First-principles data

Crystal & Space group & System & Functional & Remark & Result \\
\hline
LiMg$_2$AlO$_4$ & I$\bar{4}$2m, no. 121 & - & r²SCAN & - & formation energy from the elements -2.88 eV/atom \\
In$_2$Al$_3$P$_2$Sb$_3$ & R3m, no. 160 & at 2 GPa & CAM-B3LYP & - & average volume per atom 26.9 A^3/atom \\
Ba$_2$SeH$_2$ & I4/mmm, no. 139 & -0.5% biaxial strain in the (100) plane & HSE & - & calculated band gap 2.94 eV \\
ordered HfIn$_{0.5}$Al$_{0.5}$ & I$\bar{4}$m2, no. 119 & - & SCAN & - & formation energy from the elements -0.31 eV/atom \\
ordered SbSe$_{0.5}$S$_{1.5}$ & Cm, no. 8 & - & r²SCAN+D3(BJ) & - & mass per unit volume 4.508 g/cm3; average distance from each atom to its closest neighbor 2.375 Å; cell length a 10.85 Å; b-axis length 3.922 Å; cell parameter along the c axis 7.746 Å; cell angle beta (conventional cell) 110.7 deg \\
SrLaCdIn & F$\bar{4}$3m, no. 216 & - & PET-MAD-S 1.6 (machine-learned potential) & - & lowest zone-center optical phonon frequency (negative if imaginary) 61.37 cm⁻¹ \\
BeIn2SnAs2P2 & C2 & at 2 GPa & HSE & - & cell length a 12.82 Å; b-axis length 5.675 Å; cell parameter along the c axis 5.672 Å; mass per unit volume 5.098 g/cm3; average distance from each atom to its closest neighbor 2.333 Å; minimum first-shell coordination distance d$_{min}$ of As 2.278 Å \\
RbClF & I4/mmm, no. 139 & - & TPSS & - & CBM effective mass 1.88 mₑ \\
SrCuZnGa2 & I-4m2 & on the lattice of SrAuZnGa2 & r²SCAN & - & ρ$_0$ × λ (∥ c) 13.06 10⁻¹⁶ Ω m² \\
WNb2VC4 & Pmm2 & - & SevenNet-l3i5 (machine-learned potential) & - & lowest zone-center optical phonon frequency (negative if imaginary) 125.9 cm⁻¹ \\
BaCa$_2$Zn$_2$ & Cmmm, no. 65 & - & r²SCAN & without LO-TO splitting & highest phonon wavenumber at q = 0 (without LO–TO splitting) 172 cm⁻¹ \\
La3Y3InGa2Ge3 & C2 & +1.5% biaxial strain in the (001) plane & GGA-PBEsol & - & density of states within about 0.4 eV of the Fermi energy 0.766 states/eV per atom; strain-induced change in total energy 5.230 meV/atom; mean in-plane stress (negative in compression) 2.098 GPa \\
RbSrCaO6I & R3 & at 10 GPa & PBEsol0 & - & calculated E$_g$ (direct) 6.728 eV \\
In$_4$GaP$_3$Sb$_2$ & R3m, no. 160 & at 8 GPa & HISS & - & average volume per atom 24.9 A^3/atom \\
Pb2CdSe2Te & P3m1 & - & CAM-B3LYP & - & average volume per atom 29.5 A^3/atom \\
TiNbVBi & I4/mmm, no. 139 & - & r²SCAN+SOC & - & density of states within about 0.2 eV of the Fermi energy 0.716 states/eV per atom \\